Computed values

In the lab, SiC (15R, R3m) shows a defect level below the conduction band of 0.04 eV (single crystal, 3.5e+17 carriers per cm³, for N, donor, compensated n-type, Hall carrier concentration slope) and a defect level below the conduction band of 53 meV, or 0.053 eV (for N, donor, shallower sites, Hall effect). Calculations on a substitutional nitrogen impurity at the carbon site (N_C) in 15R-silicon carbide (at (0, 0, 0.58), Wyckoff 3a) with HSE yield a transition level above valence band (+1/0) of 2.81 eV and a transition level below conduction band (+1/0) of 0.05 eV.
With r2SCAN with HSE06 band edges, we obtain for a substitutional tin impurity at the indium site (Sn_In) in monoclinic double perovskite Sr2InNbO6 a transition level above valence band (+1/0) of 4.47 eV and a transition level below conduction band (+1/0) of 0.81 eV.
With r2SCAN with HSE06 band edges, we obtain for an oxygen monovacancy (V_O) in Ba3SrSb2O9 (P-1, #2) (on the 2i (0.05, 0.56, 0.23) site) (remark: further charges may be stable) a transition level above valence band (+2/0) of 2.84 eV and a transition level below conduction band (+2/0) of 2.28 eV.
With DD-RSH-CAM, we obtain for As on Mg's site in Mg2AsN3 (Cmc21) (remark: further charges may be stable) a transition level above valence band (+3/+1) of 1.91 eV, a transition level below conduction band (+3/+1) of 3.05 eV, a transition level above valence band (+1/-1) of 3.74 eV and a transition level below conduction band (+1/-1) of 1.21 eV.
Calculations on Mg on In's site in AgIn5Se8 (P-42m) (site 1b at 0.5 0.5 0.5) with HSE yield a transition level above valence band (0/-1) of 0.18 eV and a transition level below conduction band (0/-1) of 1.00 eV.
Calculations on a selenium monovacancy (V_Se) in Sr2Bi2O2Se3 (C2/m, #12) (on the 4i (0.37, 0, 0.29) site) with r2SCAN with HSE06 band edges (remark: further charges may be stable) yield a transition level above valence band (+2/0) of 0.81 eV and a transition level below conduction band (+2/0) of 0.88 eV.
Calculations on a substitutional promethium impurity at the zinc site (Pm_Zn) in ZnBeSi2N4 (I-4, #82) with HSE (remark: further charges may be stable; 4f levels left out) yield a transition level above valence band (+1/0) of 4.71 eV and a transition level below conduction band (+1/0) of 0.07 eV.
With r2SCAN with HSE06 band edges, we obtain for a substitutional potassium impurity at the barium site (K_Ba) in BaSiN2 (Cmce, #64) (remark: further charges may be stable) a transition level above valence band (0/-1) of 0.36 eV and a transition level below conduction band (0/-1) of 3.76 eV.
Calculations on the gallium–magnesium complex (Ga_Hf–Mg_Hf) in HZO (Pc, #7) (ordered alloy) with HSE (remark: the host may rearrange around Ga_Hf–Mg_Hf(-1)) yield a transition level above valence band (-1/-3) of 1.47 eV and a transition level below conduction band (-1/-3) of 4.12 eV.
With r2SCAN with HSE06 band edges, we obtain for a tin monovacancy (V_Sn) in HfSnSi2O7 (C2, #5) (remark: further charges may be stable) a transition level above valence band (+2/-1) of 1.16 eV, a transition level below conduction band (+2/-1) of 3.01 eV, a transition level above valence band (-1/-2) of 1.44 eV and a transition level below conduction band (-1/-2) of 2.72 eV.
Calculations on a copper monovacancy (V_Cu) in bismuth copper oxyselenide (P4/nmm, #129) with HSE yield a transition level above valence band (0/-1) of 0.00 eV and a transition level below conduction band (0/-1) of 1.13 eV.
With r2SCAN+rVV10 with HSE06 band edges, we obtain for a strontium monovacancy (V_Sr) in orthorhombic antiperovskite Sr3SiO (multiplicity 4, Wyckoff letter c, fractional position 0.01, 0.25, 0.06) (remark: From another starting structure this defect rearranged the whole cell, so a lower form exists, its energies are upper limits, and its levels may be wrong) a transition level above valence band (0/-1) of 0.01 eV, a transition level below conduction band (0/-1) of 0.70 eV, a transition level above valence band (-1/-2) of 0.02 eV and a transition level below conduction band (-1/-2) of 0.68 eV.
Calculations on a substitutional nitrogen impurity at the sulfur site (N_S) in Ba2Cu2Cd2S5 (C2/m, #12) (on the 4i (0.13, 0, 0.44) site) with r2SCAN with HSE06 band edges yield a transition level above valence band (+1/0) of 0.31 eV, a transition level below conduction band (+1/0) of 1.88 eV, a transition level above valence band (0/-1) of 0.69 eV and a transition level below conduction band (0/-1) of 1.50 eV.
With r2SCAN with HSE06 band edges, we obtain for O on P's site in alpha-FeP4 (P21/c) (site 4e at 0.35 0.11 0.15) a transition level above valence band (+1/0) of 1.10 eV, a transition level below conduction band (+1/0) of 0.94 eV, a transition level above valence band (0/-1) of 1.65 eV and a transition level below conduction band (0/-1) of 0.40 eV.
With HSE, we obtain for a zinc monovacancy (V_Zn) in β-zinc diphosphide (P21/c, #14) (atomic position 4e: 0.08, 0.25, 0.39) (remark: further charges may be stable) a transition level above valence band (-1/-2) of 1.01 eV and a transition level below conduction band (-1/-2) of 0.42 eV.
With r2SCAN with HSE06 band edges, we obtain for a strontium monovacancy (V_Sr) in Sr2CoTaO6 (Fm-3m, #225) (remark: further charges may be stable) a transition level above valence band (+2/-1) of 0.10 eV, a transition level below conduction band (+2/-1) of 3.88 eV, a transition level above valence band (-1/-2) of 0.51 eV and a transition level below conduction band (-1/-2) of 3.47 eV.
With r2SCAN with HSE06 band edges, we obtain for Cl on O's site in SrZr(PO4)2 (P-1) (site 2i at 0.31 0.9 0.58) a transition level above valence band (+1/-1) of 4.34 eV and a transition level below conduction band (+1/-1) of 1.75 eV.
Calculations on interstitial Sr in Sr2P6O17 (P21) with r2SCAN with HSE06 band edges (remark: further charges may be stable) yield a transition level above valence band (+2/0) of 3.96 eV and a transition level below conduction band (+2/0) of 3.52 eV.
With r2SCAN with HSE06 band edges, we obtain for a substitutional fluorine impurity at the sulfur site (F_S) in La2SnS5 (Pbam, #55) (2d site at (0, 0.5, 0.5)) a transition level above valence band (+1/0) of 0.59 eV and a transition level below conduction band (+1/0) of 0.01 eV.
With DD-RSH-CAM, we obtain for Zn vacancy in BeZnSn2As4 (I-4) a transition level above valence band (+2/+1) of 0.16 eV and a transition level below conduction band (+2/+1) of 1.06 eV.
With HSE, we obtain for a tellurium monovacancy (V_Te) in TeSe2 (R-3m, #166) a transition level above valence band (+4/+3) of 0.39 eV, a transition level below conduction band (+4/+3) of 0.02 eV, a transition level above valence band (+3/+2) of 0.41 eV and a transition level below conduction band (+3/+2) of 0.00 eV.
With r2SCAN+rVV10 with HSE06 band edges, we obtain for S vacancy in MoSeS (P-3m1) a transition level above valence band (0/-1) of 0.94 eV and a transition level below conduction band (0/-1) of 0.36 eV.
With HSE, we obtain for a substitutional fluorine impurity at the sulfur site (F_S) in CaY2S4 (Pnma, #62) (multiplicity 4, Wyckoff letter c, fractional position 0.03, 0.25, 0.88) (remark: further charges may be stable) a transition level above valence band (+1/0) of 2.43 eV and a transition level below conduction band (+1/0) of 0.03 eV.
Calculations on a substitutional nitrogen impurity at the oxygen site (N_O) in Ca6SnO8 (Fm-3m, #225) (atomic position 24e: 0.22, 0, 0) with r2SCAN with HSE06 band edges yield a transition level above valence band (0/-1) of 2.56 eV and a transition level below conduction band (0/-1) of 2.34 eV.
Calculations on a substitutional beryllium impurity at the boron site (Be_B) in Sn5(BF4)F9 (P21/c, #14) with HSE yield a transition level above valence band (+1/-1) of 1.68 eV and a transition level below conduction band (+1/-1) of 3.24 eV.
With HSE, we obtain for the fluorine–oxygen complex (F_O–O_i) in beta-gallium oxide (remark: the host may rearrange around F_O–O_i(+1); F_O–O_i(-1) has rearranged away from the named sites) a transition level above valence band (+1/-1) of 1.97 eV and a transition level below conduction band (+1/-1) of 2.22 eV.
With DD-RSH-CAM, we obtain for Cu vacancy in LaCuOSe (P4/nmm) a transition level above valence band (0/-1) of 0.04 eV and a transition level below conduction band (0/-1) of 3.26 eV.
Calculations on a cadmium monovacancy (V_Cd) in wurtz-kesterite Ag2CdSnS4 with HSE yield a transition level above valence band (0/-2) of 0.83 eV and a transition level below conduction band (0/-2) of 0.75 eV.
Calculations on interstitial Si in Ru3Al2Si3 (P-1) with r2SCAN with HSE06 band edges (remark: further charges may be stable) yield a transition level above valence band (+2/0) of 0.49 eV and a transition level below conduction band (+2/0) of 0.11 eV.
Calculations on a substitutional fluorine impurity at the oxygen site (F_O) in baddeleyite-type titanium dioxide (P21/c, #14) (atomic position 4e: 0.44, 0.18, 0.65) with r2SCAN with HSE06 band edges (remark: further charges may be stable) yield a transition level above valence band (+1/0) of 3.42 eV and a transition level below conduction band (+1/0) of 0.42 eV.
With r2SCAN with HSE06 band edges, we obtain for N on Se's site in Cu2Al2TeSe3 (C2) (site 2b at 0 0.76 0.5) a transition level above valence band (0/-1) of 0.08 eV and a transition level below conduction band (0/-1) of 2.01 eV.
Calculations on a substitutional lithium impurity at the zinc site (Li_Zn) in IGZO (P2/m, #10) (ordered alloy) with r²SCAN yield a transition level above valence band (0/-1) of 0.10 eV.